Simulation summary

Task: estimate the DD-PBE0 on HSE06 geometries result for the Hf–vacancy complex (Hf<sub>Al</sub>–V<sub>Al</sub>) in wurtzite AlN (charge -1, spin 1/2, about C1 symmetry, nucleus: Al with 4 N at 1.87 to 1.89 Å, 1.89 Å from the atom with the most spin) (remark: the isotropic part lacks core polarization).
Answer: isotropic hyperfine parameter a for ²⁷Al -25.6 MHz and ²⁷Al dipolar hyperfine coupling b (A<sub>∥</sub> = a<sub>iso</sub> + 2b) 1.25 MHz